* FeRu3Al8 (Immm): r2SCAN meta-GGA incompressibility 179 GPa
* Ta5Al (Cmmm): HSE06 hybrid DFT incompressibility 189 GPa